Calculated properties

Crystal  Symmetry  Case  Method  Remark  Result
GaP  -  Pᵢ, most favourable atomic arrangement for each defect charge  r2SCAN meta-GGA  not checked against measurements  relaxation volume ΔV_rel of the -1 charge state, Fermi energy at the valence band edge 22.8 Å³; defect relaxation volume in charge state -1 at EF = E_CBM 25.8 Å³; (dE_f/dε_∥)_min over orientations, (001) biaxial strain, tension positive, q = -1, EF = E_VBM -225 meV/%; max. slope of formation energy vs. (001) biaxial tensile strain across orientational variants of the defect, q = -1, EF = VBM -38 meV/%; lowest slope of formation energy vs. tensile strain among defect orientations, uniaxial stress along [110], charge -1, Fermi level at the valence band maximum -110 meV/%; formation energy change per unit tensile strain under [110] uniaxial stress, highest value over orientations, q = -1, EF at the valence band maximum -18 meV/%
AlN  -  Y_Al-V_Al, most favourable atomic arrangement for each defect charge  HSE06 hybrid DFT  not checked against measurements  relaxation volume ΔV_rel of the -2 charge state, Fermi energy at the valence band edge 13.8 Å³; defect relaxation volume in charge state -2 at EF = E_CBM -0.2 Å³; sensitivity of the defect formation energy to biaxial tensile strain in the (001) plane, charge state -2, electron chemical potential at the VBM -606 meV/%; lowest slope of formation energy vs. tensile strain among defect orientations, uniaxial stress along [100], charge -2, Fermi level at the valence band maximum -219 meV/%; formation energy change per unit tensile strain under [100] uniaxial stress, highest value over orientations, q = -2, EF at the valence band maximum -213 meV/%
m-HfO₂  -  Hᵢ-Hᵢ, most favourable atomic arrangement for each defect charge  DD-r2SCAN  not checked against measurements  relaxation volume in charge state 0 3.6 Å³; dE_f/dε for biaxial strain in the (001) plane, tension positive, q = 0 -64 meV/%; strain derivative of the defect formation energy under uniaxial tension along [100], charge state 0 -8 meV/%
GaN  -  Irᵢ, most favourable atomic arrangement for each defect charge  DD-r2SCAN  not checked against measurements  relaxation volume ΔV_rel of the +1 charge state, Fermi energy at the valence band edge 21.9 Å³; defect relaxation volume in charge state +1 at EF = E_CBM 27.9 Å³; sensitivity of the defect formation energy to biaxial tensile strain in the (001) plane, charge state +1, electron chemical potential at the VBM -389 meV/%; lowest slope of formation energy vs. tensile strain among defect orientations, uniaxial stress along [100], charge +1, Fermi level at the valence band maximum -132 meV/%; formation energy change per unit tensile strain under [100] uniaxial stress, highest value over orientations, q = +1, EF at the valence band maximum -128 meV/%
Al₄Ca  I4/mmm  Ca_Al, Wyckoff multiplicity 4, site symmetry 4mm  r2SCAN meta-GGA  -  relaxation volume in a 125-site supercell 25.7 Å³
TiN  -  Hf_Ti  RPBE  not checked against measurements  trace of the relaxation volume tensor 5.3 Å³; biaxial strain coefficient of the formation energy, (001) plane, tensile strain positive -134 meV/%; strain derivative of the defect formation energy under uniaxial tension along [100] -55 meV/%
GaAs  -  Cu_Ga-Hᵢ, most favourable atomic arrangement for each defect charge  HSE06 hybrid DFT  -  relaxation volume in charge state 0 6.2 Å³; min. slope of formation energy vs. (001) biaxial tensile strain across orientational variants of the defect, charge 0 -63 meV/%; upper bound over defect orientations of the formation energy change per unit tensile biaxial strain in the (001) plane, defect charge 0 -17 meV/%; lowest slope of formation energy vs. tensile strain among defect orientations, uniaxial stress along [110], charge 0 -42 meV/%; highest slope of formation energy vs. tensile strain among defect orientations, uniaxial stress along [110], charge 0 17 meV/%
Si  -  N_Si, most favourable atomic arrangement for each defect charge  HSE06 hybrid DFT  -  relaxation volume ΔV_rel of the +1 charge state, Fermi energy at the valence band edge -26.5 Å³; defect relaxation volume in charge state +1 at EF = E_CBM -29.3 Å³; sensitivity of the defect formation energy to biaxial tensile strain in the (001) plane, charge state +1, electron chemical potential at the VBM 204 meV/%; formation energy change per unit tensile strain under [110] uniaxial stress, q = +1, EF at the valence band maximum 95 meV/%
alpha-MoSi₂  -  Ge_Si  r2SCAN meta-GGA  not checked against measurements  trace of the relaxation volume tensor 2.5 Å³; biaxial strain coefficient of the formation energy, (001) plane, tensile strain positive -49 meV/%; strain derivative of the defect formation energy under uniaxial tension along [100] -19 meV/%
Ni  Fm3̄m  one carbon atom captured by a single vacancy, FM, C coordinated by 6 Ni  RPBE  rough, from a coarse k-mesh  trace of the relaxation volume tensor 3.5 Å³
argutite (GeO₂)  -  Ti_Ge, most favourable atomic arrangement for each defect charge  HSE06 hybrid DFT  not checked against measurements  relaxation volume in charge state 0 3.3 Å³; dE_f/dε for biaxial strain in the (001) plane, tension positive, q = 0 -54 meV/%; strain derivative of the defect formation energy under uniaxial tension along [100], charge state 0 -15 meV/%
sapphire (Al₂O₃)  -  C_Al-C_Al, most favourable atomic arrangement for each defect charge  DD-r2SCAN  not checked against measurements  relaxation volume ΔV_rel of the +3 charge state, Fermi energy at the valence band edge 4.6 Å³; defect relaxation volume in charge state +3 at EF = E_CBM 28.8 Å³
Rh  -  In_Rh-V_Rh, ground-state configuration along the migration path  RPBE  the same calculation in PBEsol missed its lab check  trace of the relaxation volume tensor 1.1 Å³
hafnon (HfSiO₄)  -  F_O, most favourable atomic arrangement for each defect charge  HSE06 hybrid DFT  a doubtful state; not checked against measurements  relaxation volume ΔV_rel of the -1 charge state, Fermi energy at the valence band edge 5.0 Å³; defect relaxation volume in charge state -1 at EF = E_CBM 1.1 Å³; sensitivity of the defect formation energy to biaxial tensile strain in the (001) plane, charge state -1, electron chemical potential at the VBM -2 meV/%; lowest slope of formation energy vs. tensile strain among defect orientations, uniaxial stress along [100], charge -1, Fermi level at the valence band maximum -19 meV/%; formation energy change per unit tensile strain under [100] uniaxial stress, highest value over orientations, q = -1, EF at the valence band maximum 17 meV/%
RuAl  Pm3̄m  Ni_Al  r2SCAN meta-GGA  -  relaxation volume in a 216-site supercell -2.5 Å³; nearest defect atom–Ru distance 2.55 Å; Q_Bader(Ni), defect atom 0.06 e
bixbyite In₂O₃  Ia3̄  Alᵢ, ground-state configuration along the migration path  DFT (PBEsol)  not checked against measurements  relaxation volume ΔV_rel of the +3 charge state, Fermi energy at the valence band edge 21.5 Å³; defect relaxation volume in charge state +3 at EF = E_CBM 37.4 Å³